1. CH₃C(CH)CHC(CH₃)CH₂O adsorbed on the Ru(0001) surface: rev-vdW-DF2 smallest bond length between C of the adsorbate and Ru of the surface 2.06 Å, smallest bond length between H of the adsorbate and Ru of the surface 1.96 Å, smallest bond length between O of the adsorbate and Ru of the surface 2.10 Å, C–H bond length in the adsorbate 1.16 Å, length of the longest C-C bond within the adsorbed species 1.53 Å, C–O bond length in the adsorbate 1.43 Å